We ran r2SCAN+rVV10 on Ba₄Se₃Br in I4/mmm, tetragonal and found that its width of the hyperbolic region is 0.00 eV and its mean imaginary dielectric constant ε₂ due to interband transitions at wavelengths of 800 to 2500 nm is 0.53.

We ran r2SCAN on Hf₂ZrCoCu₂Al₃ in Amm2, orthorhombic and found that its E_form is -0.49 eV atom⁻¹.

We ran r2SCAN on ScHfZrAl in Pmmm and found that its shear modulus G is 53.1 GPa, its modulus of elasticity is 134 GPa, its Poisson's ratio σ is 0.26, its mass density is 6.86 g/cm³, its hydrostatic bulk modulus is 92.2 GPa and its universal anisotropy is 0.32.

We ran r2SCAN on CaLaMg₂Ge₂ in P-3m1, trigonal and found that its optical dielectric constant (real part, 633 nm) is 7.8 and its imaginary part of the dielectric constant at a wavelength of 633 nm is 16.

When hexagonal Bi₂Ge₂Te₅ in P-3m1, trigonal is calculated with r2SCAN+rVV10, the nearest-neighbour Ge–Te distance is 2.98 angstrom and the nearest-neighbour Bi–Te distance is 3.04 angstrom.

We ran r2SCAN+rVV10 on MnTa₂S₅ in Cmcm, orthorhombic and found that its Mn 3d partial density of states at the Fermi level per eV per Mn atom is 0.36, its Ta 5d partial density of states at the Fermi level per eV per Ta atom is 0.32 and its S 3p partial density of states at the Fermi level per eV per S atom is 0.067.

When Cr₄Se₃S₃ in R3, rhombohedral is calculated with r2SCAN, the C11 is 136 GPa, the C12 is 35.3 GPa, the C13 is 38.6 GPa, the C33 is 107 GPa, the C44 is 54.5 GPa and the C14 is -2.3 GPa.

When Ca₂Y₃Te₆ in C2/m, monoclinic is calculated with r2SCAN+rVV10, the density of states at the Fermi level is 0.27 per eV per atom.